Calculated properties

r2SCAN+rVV10 predicts that the polar Pca2₁ phase of ZrO2 with 6.25 cat.% Ce ((001) film with ε_xx = ε_yy = 0% in the film plane, one Zr30Ce2O64 SQS supercell, homogeneous reversal, former spacer layers carrying the polarization afterwards and former polar layers acting as spacers) (remark: this method missed its lab check; real films switch at far lower fields) has an intrinsic E_c from the steepest slope of the path (forward) of 8.8 MV/cm and an E_c (intrinsic, max. path slope, backward) of 8.5 MV/cm.
DD-r2SCAN predicts that the Se–vacancy pair moving on the Si sublattice in 4H-SiC (path: the lowest for long-range travel within one plane, charge +1) (remark: a rival form or path lies close; not checked against measurements) has an activation volume for migration (positive when the barrier increases with pressure) of 10.4 Å3.
PBEsol on rescaled r2SCAN geometries predicts that a substrate-free layer, 1.18 nm thick, parallel to the (001) plane of NbAs (#109) (asymmetric slab of 8 atomic layers, ordered O adlayer (8.3 atoms/nm²) on the Nb-terminated top surface) (remark: this method missed its lab check on elements' work functions) has a (Φ_top + Φ_bottom)/2 of 5.19 eV.
spin-polarized r2SCAN+rVV10 on geometries relaxed without spin gives a w-Al0.67Sc0.33N(0001) capacitor with SrO-terminated SrNbO3(001) electrodes under short-circuit boundary conditions (8 cation planes thick, ordered alloy with zigzag chains of the rarer cation, cubic perovskite SrNbO3 strained to fit the film, abrupt single-domain model) (remark: the same calculation in r2SCAN+rVV10 missed its lab check; an electrode reconstructed; carriers spilled into the film in r2SCAN+rVV10, so barriers and fields reflect a pinned band edge, not the interface; includes any change in the interface's bonding) a Δφ_Bn on switching P from pointing toward the electrode to pointing away from it of 2.38 eV.